First-principles data

Task: estimate the scalar-relativistic MP2 result for a pair of neutral Si and Hg atoms in vacuum (lowest-lying state found, classical elastic scattering, repulsive part of the interaction, vs. relative kinetic energy) (remark: not checked against measurements).
Answer: momentum-transfer cross section (at 100 eV) 4.12 Å², momentum-transfer cross section (at 300 eV) 2.58 Å² and momentum-transfer cross section (at 1000 eV) 1.35 Å²

Task: estimate the scalar-relativistic ωB97M-V result for a pair of neutral He and I atoms in vacuum (lowest-lying state found, classical elastic scattering, repulsive part of the interaction, vs. relative kinetic energy) (remark: not checked against measurements).
Answer: momentum-transfer cross section (at 100 eV) 1.91 Å², momentum-transfer cross section (at 300 eV) 0.958 Å², momentum-transfer cross section (at 1000 eV) 0.378 Å² and momentum-transfer cross section (at 3000 eV) 0.141 Å²

Q: What does scalar-relativistic CCSD(T) give for an isolated pair of neutral H and Te atoms (lowest electronic state found, classical scattering by the repulsive part of the potential, by centre-of-mass energy) (remark: not checked against measurements)?
A: The momentum-transfer cross section (at 100 eV) is 1.21 Å², the momentum-transfer cross section (at 300 eV) is 0.559 Å², the momentum-transfer cross section (at 1000 eV) is 0.207 Å² and the momentum-transfer cross section (at 3000 eV) is 0.0668 Å².

Q: What does scalar-relativistic LDA give for a pair of neutral Tc and Sb atoms in vacuum (lowest-lying state found, classical elastic scattering, repulsive part of the interaction, vs. relative kinetic energy) (remark: not checked against measurements)?
A: The momentum-transfer cross section (at 100 eV) is 5.30 Å², the momentum-transfer cross section (at 300 eV) is 3.40 Å², the momentum-transfer cross section (at 1000 eV) is 1.89 Å² and the momentum-transfer cross section (at 3000 eV) is 1.03 Å².

Q: What does scalar-relativistic LDA give for a pair of neutral K and Tl atoms in vacuum (lowest-lying state found, classical elastic scattering, repulsive part of the interaction, vs. relative kinetic energy) (remark: not checked against measurements)?
A: The momentum-transfer cross section (at 100 eV) is 4.78 Å², the momentum-transfer cross section (at 300 eV) is 2.89 Å², the momentum-transfer cross section (at 1000 eV) is 1.56 Å² and the momentum-transfer cross section (at 3000 eV) is 0.811 Å².

Q: What does scalar-relativistic ωB97M-V give for an isolated pair of neutral S and Ni atoms (lowest electronic state found, classical scattering by the repulsive part of the potential, by centre-of-mass energy) (remark: not checked against measurements)?
A: The momentum-transfer cross section (at 100 eV) is 2.85 Å², the momentum-transfer cross section (at 300 eV) is 1.75 Å², the momentum-transfer cross section (at 1000 eV) is 0.921 Å² and the momentum-transfer cross section (at 3000 eV) is 0.434 Å².

Q: What does scalar-relativistic PBE0 give for a pair of neutral Ca and Ba atoms in vacuum (lowest-lying state found, classical elastic scattering, repulsive part of the interaction, vs. relative kinetic energy) (remark: not checked against measurements; the basis may hold a barely bound electron too tightly)?
A: The momentum-transfer cross section (at 1000 eV) is 1.48 Å² and the momentum-transfer cross section (at 3000 eV) is 0.739 Å².

Q: What does scalar-relativistic LDA give for an isolated pair of neutral O and Ni atoms (lowest electronic state found, classical scattering by the repulsive part of the potential, by centre-of-mass energy) (remark: not checked against measurements)?
A: The momentum-transfer cross section (at 100 eV) is 2.01 Å², the momentum-transfer cross section (at 300 eV) is 1.17 Å², the momentum-transfer cross section (at 1000 eV) is 0.593 Å² and the momentum-transfer cross section (at 3000 eV) is 0.263 Å².

Q: What does scalar-relativistic Hartree-Fock give for a pair of neutral Be and Ag atoms in vacuum (lowest-lying state found, classical elastic scattering, repulsive part of the interaction, vs. relative kinetic energy) (remark: not checked against measurements)?
A: The momentum-transfer cross section (at 100 eV) is 2.29 Å², the momentum-transfer cross section (at 300 eV) is 1.27 Å², the momentum-transfer cross section (at 1000 eV) is 0.555 Å² and the momentum-transfer cross section (at 3000 eV) is 0.234 Å².

Q: What does scalar-relativistic Hartree-Fock give for a pair of neutral W and Pb atoms in vacuum (lowest-lying state found, classical elastic scattering, repulsive part of the interaction, vs. relative kinetic energy) (remark: not checked against measurements)?
A: The momentum-transfer cross section (at 100 eV) is 6.16 Å², the momentum-transfer cross section (at 300 eV) is 3.96 Å², the momentum-transfer cross section (at 1000 eV) is 2.31 Å² and the momentum-transfer cross section (at 3000 eV) is 1.34 Å².

Q: What does scalar-relativistic MP2 give for a pair of neutral Mn and Cd atoms in vacuum (lowest-lying state found, classical elastic scattering, repulsive part of the interaction, vs. relative kinetic energy) (remark: not checked against measurements; less sure, as one determinant describes the pair poorly)?
A: The momentum-transfer cross section (at 100 eV) is 4.34 Å², the momentum-transfer cross section (at 300 eV) is 2.60 Å², the momentum-transfer cross section (at 1000 eV) is 1.41 Å² and the momentum-transfer cross section (at 3000 eV) is 0.753 Å².

Task: estimate the scalar-relativistic r2SCAN result for a pair of neutral Ar and Te atoms in vacuum (lowest-lying state found, classical elastic scattering, repulsive part of the interaction, vs. relative kinetic energy) (remark: not checked against measurements).
Answer: momentum-transfer cross section (at 100 eV) 4.78 Å², momentum-transfer cross section (at 300 eV) 2.83 Å², momentum-transfer cross section (at 1000 eV) 1.42 Å² and momentum-transfer cross section (at 3000 eV) 0.688 Å²

Q: What does scalar-relativistic ωB97M-V give for a pair of neutral Sc and Ir atoms in vacuum (lowest-lying state found, classical elastic scattering, repulsive part of the interaction, vs. relative kinetic energy) (remark: not checked against measurements)?
A: The momentum-transfer cross section (at 100 eV) is 4.01 Å², the momentum-transfer cross section (at 300 eV) is 2.64 Å², the momentum-transfer cross section (at 1000 eV) is 1.51 Å² and the momentum-transfer cross section (at 3000 eV) is 0.809 Å².

Q: What does scalar-relativistic r2SCAN give for a pair of neutral Be and Br atoms in vacuum (lowest-lying state found, classical elastic scattering, repulsive part of the interaction, vs. relative kinetic energy) (remark: not checked against measurements)?
A: The momentum-transfer cross section (at 100 eV) is 2.19 Å², the momentum-transfer cross section (at 300 eV) is 1.11 Å², the momentum-transfer cross section (at 1000 eV) is 0.475 Å² and the momentum-transfer cross section (at 3000 eV) is 0.181 Å².

Task: estimate the scalar-relativistic CCSD(T) result for a pair of neutral Zr and Rh atoms in vacuum (lowest-lying state found, classical elastic scattering, repulsive part of the interaction, vs. relative kinetic energy) (remark: not checked against measurements).
Answer: momentum-transfer cross section (at 100 eV) 4.42 Å², momentum-transfer cross section (at 300 eV) 2.99 Å², momentum-transfer cross section (at 1000 eV) 1.76 Å² and momentum-transfer cross section (at 3000 eV) 0.929 Å²

Task: estimate the scalar-relativistic ωB97M-V result for a pair of neutral Zn and Ag atoms in vacuum (lowest-lying state found, classical elastic scattering, repulsive part of the interaction, vs. relative kinetic energy) (remark: not checked against measurements).
Answer: momentum-transfer cross section (at 100 eV) 4.38 Å², momentum-transfer cross section (at 300 eV) 2.76 Å², momentum-transfer cross section (at 1000 eV) 1.48 Å² and momentum-transfer cross section (at 3000 eV) 0.801 Å²

Task: estimate the scalar-relativistic CCSD(T) result for a pair of neutral Kr and Re atoms in vacuum (lowest-lying state found, classical elastic scattering, repulsive part of the interaction, vs. relative kinetic energy) (remark: not checked against measurements).
Answer: momentum-transfer cross section (at 100 eV) 5.08 Å², momentum-transfer cross section (at 300 eV) 3.24 Å² and momentum-transfer cross section (at 1000 eV) 1.82 Å²

Q: What does scalar-relativistic LDA give for a pair of neutral Mn and Ga atoms in vacuum (lowest-lying state found, classical elastic scattering, repulsive part of the interaction, vs. relative kinetic energy) (remark: not checked against measurements)?
A: The momentum-transfer cross section (at 100 eV) is 3.52 Å², the momentum-transfer cross section (at 300 eV) is 2.15 Å², the momentum-transfer cross section (at 1000 eV) is 1.11 Å² and the momentum-transfer cross section (at 3000 eV) is 0.576 Å².

Q: What does scalar-relativistic CCSD(T) give for an isolated pair of neutral In and Cs atoms (lowest electronic state found, classical scattering by the repulsive part of the potential, by centre-of-mass energy) (remark: not checked against measurements)?
A: The momentum-transfer cross section (at 100 eV) is 5.96 Å², the momentum-transfer cross section (at 300 eV) is 3.74 Å², the momentum-transfer cross section (at 1000 eV) is 2.12 Å² and the momentum-transfer cross section (at 3000 eV) is 1.13 Å².

Q: What does scalar-relativistic CCSD(T) give for a pair of neutral N and Os atoms in vacuum (lowest-lying state found, classical elastic scattering, repulsive part of the interaction, vs. relative kinetic energy) (remark: not checked against measurements)?
A: The momentum-transfer cross section (at 100 eV) is 2.61 Å², the momentum-transfer cross section (at 300 eV) is 1.66 Å², the momentum-transfer cross section (at 1000 eV) is 0.871 Å² and the momentum-transfer cross section (at 3000 eV) is 0.417 Å².

Q: What does scalar-relativistic CCSD(T) give for a pair of neutral Fe and Cu atoms in vacuum (lowest-lying state found, classical elastic scattering, repulsive part of the interaction, vs. relative kinetic energy) (remark: not checked against measurements; less sure, as one determinant describes the pair poorly)?
A: The momentum-transfer cross section (at 100 eV) is 3.29 Å², the momentum-transfer cross section (at 300 eV) is 2.01 Å², the momentum-transfer cross section (at 1000 eV) is 1.07 Å² and the momentum-transfer cross section (at 3000 eV) is 0.566 Å².

Task: estimate the scalar-relativistic Hartree-Fock result for an isolated pair of neutral C and S atoms (lowest electronic state found, classical scattering by the repulsive part of the potential, by centre-of-mass energy) (remark: not checked against measurements; the basis may hold a barely bound electron too tightly).
Answer: momentum-transfer cross section (at 3000 eV) 0.154 Å²

Task: estimate the scalar-relativistic MP2 result for the Zr–Zr pair (neutral atoms, isolated) (lowest-lying state found, classical elastic scattering, repulsive part of the interaction, vs. relative kinetic energy) (remark: not checked against measurements; far from CCSD(T), as second order isn't enough).
Answer: momentum-transfer cross section (at 100 eV) 4.73 Å², momentum-transfer cross section (at 300 eV) 3.07 Å² and momentum-transfer cross section (at 1000 eV) 1.68 Å²

Task: estimate the scalar-relativistic r2SCAN result for a pair of neutral F and Sn atoms in vacuum (lowest-lying state found, classical elastic scattering, repulsive part of the interaction, vs. relative kinetic energy) (remark: not checked against measurements).
Answer: momentum-transfer cross section (at 100 eV) 3.23 Å², momentum-transfer cross section (at 300 eV) 1.92 Å², momentum-transfer cross section (at 1000 eV) 0.947 Å² and momentum-transfer cross section (at 3000 eV) 0.439 Å²

Q: What does scalar-relativistic ωB97M-V give for a pair of neutral Nb and Ag atoms in vacuum (lowest-lying state found, classical elastic scattering, repulsive part of the interaction, vs. relative kinetic energy) (remark: not checked against measurements)?
A: The momentum-transfer cross section (at 100 eV) is 4.80 Å², the momentum-transfer cross section (at 300 eV) is 3.10 Å², the momentum-transfer cross section (at 1000 eV) is 1.80 Å² and the momentum-transfer cross section (at 3000 eV) is 0.969 Å².

Task: estimate the scalar-relativistic CCSD(T) result for a pair of neutral He and Ge atoms in vacuum (lowest-lying state found, classical elastic scattering, repulsive part of the interaction, vs. relative kinetic energy) (remark: not checked against measurements).
Answer: momentum-transfer cross section (at 100 eV) 1.34 Å², momentum-transfer cross section (at 300 eV) 0.635 Å², momentum-transfer cross section (at 1000 eV) 0.240 Å² and momentum-transfer cross section (at 3000 eV) 0.0871 Å²

Q: What does scalar-relativistic CCSD(T) give for a pair of neutral Ga and Nb atoms in vacuum (lowest-lying state found, classical elastic scattering, repulsive part of the interaction, vs. relative kinetic energy) (remark: not checked against measurements; less sure, as one determinant describes the pair poorly)?
A: The momentum-transfer cross section (at 100 eV) is 4.26 Å², the momentum-transfer cross section (at 300 eV) is 2.62 Å² and the momentum-transfer cross section (at 1000 eV) is 1.43 Å².

Q: What does scalar-relativistic PBE0 give for a pair of neutral B and Se atoms in vacuum (lowest-lying state found, classical elastic scattering, repulsive part of the interaction, vs. relative kinetic energy) (remark: not checked against measurements)?
A: The momentum-transfer cross section (at 100 eV) is 2.23 Å², the momentum-transfer cross section (at 300 eV) is 1.19 Å², the momentum-transfer cross section (at 1000 eV) is 0.533 Å² and the momentum-transfer cross section (at 3000 eV) is 0.213 Å².

Task: estimate the scalar-relativistic MP2 result for a pair of neutral La and Hg atoms in vacuum (lowest-lying state found, classical elastic scattering, repulsive part of the interaction, vs. relative kinetic energy) (remark: not checked against measurements).
Answer: momentum-transfer cross section (at 100 eV) 6.02 Å², momentum-transfer cross section (at 300 eV) 3.93 Å², momentum-transfer cross section (at 1000 eV) 2.32 Å² and momentum-transfer cross section (at 3000 eV) 1.31 Å²

Q: What does scalar-relativistic r2SCAN give for a pair of neutral Cl and Ge atoms in vacuum (lowest-lying state found, classical elastic scattering, repulsive part of the interaction, vs. relative kinetic energy) (remark: not checked against measurements)?
A: The momentum-transfer cross section (at 100 eV) is 3.52 Å², the momentum-transfer cross section (at 300 eV) is 2.03 Å², the momentum-transfer cross section (at 1000 eV) is 1.03 Å² and the momentum-transfer cross section (at 3000 eV) is 0.495 Å².

Q: What does scalar-relativistic LDA give for the Cr–Cr pair (neutral atoms, isolated) (lowest-lying state found, classical elastic scattering, repulsive part of the interaction, vs. relative kinetic energy) (remark: not checked against measurements)?
A: The momentum-transfer cross section (at 100 eV) is 2.70 Å², the momentum-transfer cross section (at 300 eV) is 1.74 Å², the momentum-transfer cross section (at 1000 eV) is 0.983 Å² and the momentum-transfer cross section (at 3000 eV) is 0.498 Å².

Task: estimate the scalar-relativistic Hartree-Fock result for a pair of neutral H and Zr atoms in vacuum (lowest-lying state found, classical elastic scattering, repulsive part of the interaction, vs. relative kinetic energy) (remark: not checked against measurements).
Answer: momentum-transfer cross section (at 100 eV) 1.12 Å², momentum-transfer cross section (at 300 eV) 0.504 Å², momentum-transfer cross section (at 1000 eV) 0.165 Å² and momentum-transfer cross section (at 3000 eV) 0.0519 Å²